Simulation summary

Si on Hf's site next to Zr on Hf's site in monoclinic HfO2 [P21/c] (charge +1, spin 1/2, about C1 symmetry, nucleus: O with 3 Hf at 2.07 to 2.18 Å and 1 O at 2.18 Å, with the most spin) was studied in HSE, where its p-projected spin magnetization within the atom's PAW sphere equals 0.428 electrons.

Within HSE, the Hf-Hf pair (HfGe–HfGe) in quartz-type GeO2 (charge +1, spin 1/2, about C1 symmetry, nucleus: O with 1 Ge at 1.74 Å and 1 Hf at 1.94 Å, 2.54 Å from the atom with the most spin) (remark: a lower, rearranged state exists) is found to have a p-projected spin magnetization within the atom's PAW sphere of 0.087 electrons.

Within HSE, the Y-O pair (Y_Al–O_i) in α-Al2O3 [R-3c, rhombohedral] (charge +1, spin 1/2, about C1 symmetry, nucleus: O with 3 Al at 1.85 to 1.98 Å and 1 Y at 2.31 Å, 3.34 Å from the atom with the most spin) is found to have a p-projected spin magnetization within the atom's PAW sphere of 0.041 electrons.

Substitutional Ag on the Si site (AgSi) in beta-N4Si3 [P63/m, hexagonal] (charge -1, spin 1, about Cs symmetry, nucleus: N with 2 Si at 1.69 Å and 1 Ag at 2.03 Å, 2.03 Å from the atom with the most spin) was studied in HSE, where its p-projected spin magnetization within the atom's PAW sphere equals 0.248 electrons.

Within HSE, N on O's site next to Na on Zn's site in wurtzite ZnO [P63mc] (charge +2, spin 1, about C1 symmetry, nucleus: N with 1 O at 1.25 Å, 2 Zn at 2.08 to 2.10 Å and 1 Na at 2.77 Å, part of the defect and with the most spin) is found to have a p-projected spin magnetization within the atom's PAW sphere of 0.787 electrons.

Ag on Ti's site in tetragonal SrTiO3 [I4/mcm] (charge -1, spin 1, about C1 symmetry, nucleus: O with 2 Ti at 1.93 to 1.98 Å and 2 Sr at 2.61 to 2.67 Å, 5.85 Å from the atom with the most spin, mean of 2 alike) was studied in HSE (remark: some of the distortion may be the host's own), where its p-projected spin magnetization within the atom's PAW sphere equals 0.009 electrons.

The Hf-Li pair (HfGa–LiGa) in beta-Ga2O3 [C2/m, monoclinic] (charge 0, spin 1/2, on the Ga site with 6 O at a mean 2.00 Å and the Ga site with 6 O at a mean 2.00 Å, about C1 symmetry, nucleus: O with 3 Ga at 1.84 to 1.96 Å, 2.99 Å from the atom with the most spin) was studied in HSE, where its p-projected spin magnetization within the atom's PAW sphere equals 0.023 electrons.

Substitutional Sc on the Zr site (ScZr) in monoclinic O2Zr (charge +1, spin 1, about C1 symmetry, nucleus: O with 2 Zr at 2.04 to 2.08 Å and 1 Sc at 2.17 Å, 2.57 Å from the atom with the most spin) was studied in HSE (remark: a lower, rearranged state exists), where its p-projected spin magnetization within the atom's PAW sphere equals 0.072 electrons.

Mg on B's site next to O on N's site in h-BN [P63/mmc] (at the measured lattice, charge -1, spin 1/2, about Cs symmetry, nucleus: N with 3 B at 1.43 to 1.48 Å, 1.48 Å from the atom with the most spin, mean of 2 alike) was studied in HSE, where its p-projected spin magnetization within the atom's PAW sphere equals 0.015 electrons.

The Mg-N pair (MgIn–NO) in bixbyite In2O3 [Ia-3, cubic] (charge +2, spin 1, on the In site with 6 O at a mean 2.19 Å, about C1 symmetry, nucleus: N with 1 O at 1.26 Å, 1 Mg at 2.33 Å and 2 In at 2.51 to 2.55 Å, part of the defect and with the most spin) was studied in HSE, where its p-projected spin magnetization within the atom's PAW sphere equals 0.825 electrons.

Within HSE, the Ge-vacancy pair (GeAl–VAl) in wurtzite AlN [P63mc, hexagonal] (charge +1, spin 3/2, about Cs symmetry, nucleus: N with 3 Al at 1.88 to 1.89 Å, with the most spin, mean of 2 alike) is found to have a p-projected spin magnetization within the atom's PAW sphere of 0.516 electrons.

Substitutional Ti on the Y site (TiY) in cubic O3Y2 [Ia-3, cubic] (charge +2, spin 1/2, on the Y site with 6 O at a mean 2.28 Å, about C1 symmetry, nucleus: O with 1 Ti at 1.90 Å and 3 Y at 2.40 to 2.54 Å, 2.83 Å from the atom with the most spin) was studied in HSE, where its p-projected spin magnetization within the atom's PAW sphere equals 0.045 electrons.

Within HSE, the Ta-Y pair (TaHf–YZr) in HfO4Zr [Pc, monoclinic] (polar orthorhombic phase, Hf and Zr in alternate (001) planes, charge +1, spin 1/2, about C1 symmetry, nucleus: O with 2 Hf at 2.11 to 2.16 Å, 1 Y at 2.38 Å and 1 O at 2.39 Å, with the most spin) (remark: a lower, rearranged state exists) is found to have a p-projected spin magnetization within the atom's PAW sphere of 0.556 electrons.

Within HSE, the Si-Si pair (SiHf–SiHf) in HfO4Si [I41/amd, tetragonal] (charge +2, spin 1, about C1 symmetry, nucleus: O with 1 Si at 1.67 Å and 1 Hf at 2.16 Å, 2.84 Å from the atom with the most spin) is found to have a p-projected spin magnetization within the atom's PAW sphere of 0.670 electrons.

Within HSE, the B-B pair (BSi–BSi) in N2OSi2 [Cmc21, orthorhombic] (charge -1, spin 1/2, about C1 symmetry, nucleus: O with 2 Si at 1.62 to 1.63 Å, 2.82 Å from the atom with the most spin) is found to have a p-projected spin magnetization within the atom's PAW sphere of 0.013 electrons.

The Hf-Li pair (Hf_Si–Li_i) in alpha-quartz O2Si (charge 0, spin 1/2, about C2 symmetry, nucleus: O with 2 Si at 1.62 to 1.63 Å, 3.49 Å from the atom with the most spin, mean of 2 alike) was studied in HSE (remark: this charge is never the stable one), where its p-projected spin magnetization within the atom's PAW sphere equals 0.003 electrons.

The As-Mg pair (AsN–MgGa) in wurtzite GaN [P63mc, hexagonal] (charge 0, spin 1/2, about C3v symmetry, nucleus: N with 3 Ga at 1.91 to 1.93 Å and 1 Mg at 2.00 Å, 3.24 Å from the atom with the most spin, mean of 3 alike) was studied in HSE, where its p-projected spin magnetization within the atom's PAW sphere equals 0.045 electrons.

Within HSE, the Ta-Zn pair (TaSn–ZnSn) in cassiterite (O2Sn) (charge 0, spin 1/2, about Cs symmetry, nucleus: O with 2 Sn at 2.14 to 2.17 Å and 1 Zn at 2.27 Å, with the most spin) is found to have a p-projected spin magnetization within the atom's PAW sphere of 0.726 electrons.

Within HSE, substitutional Au on the Mg site (AuMg) in MgO [Fm-3m, cubic] (charge 0, spin 1/2, about D4h symmetry, nucleus: O with 5 Mg at 2.04 to 2.15 Å and 1 Au at 2.19 Å, 2.19 Å from the atom with the most spin, mean of 4 alike) is found to have a p-projected spin magnetization within the atom's PAW sphere of 0.099 electrons.

Within HSE, the Al-Ge pair (AlLa–GeLa) in hexagonal La2O3 [P-3m1, trigonal] (charge 0, spin 1/2, about C1 symmetry, nucleus: O with 1 Ge at 1.80 Å and 3 La at 2.55 to 2.71 Å, 1.8 Å from the atom with the most spin, mean of 2 alike) (remark: this charge is never the stable one) is found to have a p-projected spin magnetization within the atom's PAW sphere of 0.084 electrons.

Within HSE, the Si vacancy (VSi) in O4SiZr [I41/amd, tetragonal] (charge 0, spin 1, about C1 symmetry, nucleus: O with 1 Si at 1.64 Å and 2 Zr at 2.17 to 2.24 Å, 2.65 Å from the atom with the most spin) (remark: a lower, rearranged state exists; the state is in doubt) is found to have a p-projected spin magnetization within the atom's PAW sphere of 0.016 electrons.